The (0001) surface of BaSrPtAl (P3m1) was studied in r2SCAN+rVV10, where its surface energy per unit area equals 0.3 J/m².
SrCa2Pt (Pnma) was studied in r²SCAN, where its magnetic moment per atom equals 0.0 Bohr magnetons per atom.
Within r²SCAN, Co2VSi (F-43m) is found to have a theoretical density of 7.11 g/cm^3, a cohesive energy Ec of 4.89 eV atom⁻¹ and a density of states at the Fermi energy of 0.882 per eV per atom.
gallium-doped germanium grown at 720 °C with a dopant concentration of 10^20.11 cm⁻³ was studied in our DFT code (r2SCAN) (remark: an upper limit), where its log₁₀ of the charge carried by compensating defects in e per cm³ equals 12.
a monoclinic LaOsGe₂(100) slab (P2₁/m, monoclinic) was studied in r²SCAN (remark: on (100), nearest to La and Os), where its r2SCAN dissociative adsorption energy of CH₄ (adjacent fragments) equals 0.39 eV.
Within Quantum ESPRESSO (PBE, equivalent core), the −1%-strained O-bridged Si dimer structure terminated by F (left) and H (right) is found to have an O 1s binding energy shift of -0.55 eV and a 2p core-level shift (CLS) of the left silicon atom of 2.10 eV.
Within HSE06, tetragonal BaLa₂PdO₅ (P4/mbm, tetragonal) is found to have a calculated minimum direct band gap of 4.30 eV.
Within PBE, the (001) surface of LaScGa (I4/mmm) is found to have a surface energy per unit area of 0.6 J/m².
orthorhombic NiScThN₃ (Imm2, orthorhombic) was studied in r2SCAN+rVV10, where its magnetic moment per atom equals 0.0 Bohr magnetons per atom.
H on strained Si(111) (ε = +1%) was studied in VASP (HSE06), where its electron affinity energy equals 3.83 eV.
a tetragonal YPaO₄(112) slab (I4₁/amd, tetragonal) was studied in r2SCAN+rVV10, where its surface energy per unit area equals 1.2 J/m².
orthorhombic Lu₂Ni₂In (Cmmm, orthorhombic) was studied in r2SCAN+rVV10, where its theoretical density equals 10.31 g/cm^3, its E_compound − E_competing phases equals -20 meV atom⁻¹, its cohesive energy Ec equals 4.89 eV atom⁻¹ and its density of states at the Fermi energy equals 0.48 per eV per atom.
trigonal KSi₂H (P3m1, trigonal) was studied in HSE06, where its calculated energy gap equals 2.4 eV.
Within r2SCAN+rVV10, tetragonal ScIrBi (I4mm, tetragonal) is found to have a magnetic moment per atom of 0.0 Bohr magnetons per atom.
GaN: GaN with 3 N removed, in charge state +2, structure bcbd36 was studied in r²SCAN, where its energy relative to the starting structure equals -0.24 eV.
triclinic Tl₈Si₃Te₃Se₇ (P1, triclinic) was studied in r2SCAN+rVV10, where its ΔEf equals -0.4 eV atom⁻¹.
Within r²SCAN, cubic LiNi₂Ga (Fm3̄m, cubic) is found to have an atomic volume of 11 Å³ per atom.
a monoclinic Nb₃Ru₂CuSn₃(221̄) slab (Cc, monoclinic) was studied in r²SCAN (remark: may be polar), where its surface energy per unit area equals 1.9 J/m².
Within HSE06+D3, CdInIO6 (P321) is found to have an atomic volume of 12 Å³ per atom.
Within our DFT code (PBEsol), SiC: 4H-SiC with 3 C added, in charge state +1, structure 5bd7b3 is found to have an energy relative to the starting structure of -0.45 eV.
the Pd electrode on InP(110) with a spacer of BeTe 2 planes thick was studied in our DFT code (PBE), where its electron barrier height equals 0.486 eV and its interfacial work of separation equals 0.584 J/m².
Within r²SCAN, trigonal Au₆In₃Pb (P3̄m1, trigonal) is found to have a theoretical density of 13.02 g/cm^3, an E_compound − E_competing phases of 28 meV atom⁻¹, a cohesive energy Ec of 3.22 eV atom⁻¹ and a density of states at the Fermi energy of 0.33 per eV per atom.
Within counterpoise-corrected MP2/CBS with CCSD(T) correction for pairs and strains, the structure with chemical formula (HF)₂(HBr)₂(H₂O) is found to have an Eb per molecule of 21.9 kJ mol⁻¹.
rhombohedral Ag₃Bi₅I₁₂ (R3, rhombohedral) was studied in r²SCAN, where its ΔEf equals -0.4 eV atom⁻¹.